GaSbS [Pbam, No. 55]
functional: r²SCAN+rVV10
density ρ: 4.76 g cm⁻³
signed distance to the hull of all other phases (positive above): 34 meV atom⁻¹
cohesive energy per atom: 3.45 eV/atom

MgRh$_2$S$_4$ [Fd$\bar{3}$m, No. 227], temperature: 300
functional: HSE06
component of the lattice thermal conductivity tensor along c at 300 K (DFT-HSE06, BTE): 31.12 W m-1 K-1

GaAl(BO3)2 [R-3], gap: G0W0
functional: r²SCAN with the gap of G0W0 from r²SCAN, with independent particles
largest principal refractive index in the long-wavelength limit: 1.73
Wemple–DiDomenico oscillator energy: 15.3 eV

monoclinic CuB3SeS3 [#12]
functional: HSE06
computed minimum direct band gap: 2.35 eV

Cs$_2$AuPO$_4$ [C2/m, No. 12]
functional: r2SCAN
formation energy from the elements: -1.97 eV/atom

Sr6PbFe4O10Br4Cl2 [P-4m2]
functional: r²SCAN+U
G: 15 GPa
E: 42 GPa

HfTaWB2 [P4/mbm]
functional: r²SCAN, from the elastic constants
polycrystalline longitudinal sound velocity: 5.91 km s⁻¹
shear-wave speed in the polycrystal: 3.60 km s⁻¹
elastic Debye temperature: 507 K

Se2O5 [P21/c]
functional: HSE06
computed energy band gap: 4.70 eV

MgCoMo$_4$O$_8$ [F$\bar{4}$3m, No. 216]
functional: r2SCAN
G: 60 GPa
E: 165 GPa

Fe3Al2Si3 [P-1]
functional: r2SCAN
phonon thermal conductivity κ$_{ph}$ in the direction where it is highest, from the Boltzmann equation with r2SCAN at 300 K: 12.43 W m-1 K-1

Ge$_4$SiO$_4$TeSe$_5$ [P$\bar{4}$, No. 81], gap: G0W0, wavelength: 193, period: 100, width: 30, height: 150
functional: Meep, on r²SCAN with the gap of G0W0 from r²SCAN
wire grid polarizer contrast ratio at 193 nm: 29.2 dB
wire-grid polarizer transmittance at 193 nm: 27 %

ZnGa$_4$P$_4$S [Imm2, No. 44]
functional: r²SCAN+rVV10
κ$_{ph}$,a (300 K, r2SCAN BTE): 39.87 W m-1 K-1
κ$_{ph}$(300 K) parallel to b from the Peierls–Boltzmann equation at the r²SCAN level: 32.43 W m-1 K-1
r2SCAN BTE lattice thermal conductivity along c at 300 K: 38.85 W m-1 K-1
κ-weighted median phonon MFP (r2SCAN, BTE, 300 K): 518.6 nm
isotropic average of the lattice thermal conductivity tensor at 300 K without isotopic disorder (phonon Boltzmann equation, r2SCAN meta-GGA): 38.56 W m-1 K-1
relative weight of four-phonon processes in the scattering of heat-conducting phonons at 300 K (r2SCAN Boltzmann transport): 11.5 %

BeAlB4 [P6/mmm]
functional: r2SCAN
formation energy from the elements: 0.01 eV/atom

Ba$_2$CuBi [Fm$\bar{3}$m, No. 225], temperature: 300, bands: hse06, carriers: electrons, doping: 19
functional: r²SCAN's bands fitted to HSE06's (with spin-orbit coupling)
HSE06+SOC band gap of the bands used: 0.36 eV

Ag$_3$Au$_3$Ge$_{10}$P$_{12}$ [C2, No. 5], (12$\bar{1}$) facet
functional: r²SCAN+rVV10
remark: may be polar
γ$_{surf}$: 1.03 J/m2

MgZnGe$_2$As$_4$ [C2, No. 5]
functional: r²SCAN+rVV10
G: 35 GPa
E: 90 GPa

Ca$_2$Y$_3$Se$_4$I$_2$ [P$\bar{3}$m1, No. 164]
functional: r²SCAN+rVV10
density ρ: 4.99 g cm⁻³
signed distance to the hull of all other phases (positive above): 24 meV atom⁻¹
cohesive energy per atom: 4.85 eV/atom
density of states at the Fermi level: 0.32 per eV per atom

Hf$_2$SnO$_6$ [P2$_1$/c, No. 14]
functional: r2SCAN
net magnetization: 0.00 μB per atom

ZnGeN2 [I-42d], temperature: 300
functional: Boltzmann equation in the hybrid HSE06
average lattice thermal conductivity at 300 K from the Boltzmann transport equation (HSE06): 65.46 W m-1 K-1
lowest principal lattice thermal conductivity κ$_{lat}$ at T = 300 K with the HSE06 hybrid functional: 63.0 W m-1 K-1
ratio of maximum to minimum directional lattice thermal conductivity at 300 K from the Boltzmann transport equation with HSE06: 1.12
mean relative phonon linewidth at 300 K (BTE, HSE06): 0.64 %
coherence fraction κ$_C$/κ$_L$ at 300 K (HSE06, BTE): 0.46 %

BaZn$_2$N$_2$ [I4$_1$/amd, No. 141]
functional: r2SCAN
net magnetization: 0.00 μB per atom

IrTa$_3$O$_9$ [P6$_3$22, No. 182]
functional: r2SCAN
computed minimum direct band gap: 1.65 eV
computed band gap including spin-orbit coupling: 1.31 eV

TaWN2 [Pnma]
functional: r2SCAN
computed energy band gap: 0.00 eV

TeSe$_2$ [P$\bar{1}$, No. 2]
functional: HSE06
computed minimum direct band gap: 0.67 eV

C14 PrOs$_2$
functional: r2SCAN
electron velocity at the Fermi level: 3.24 10⁵ m/s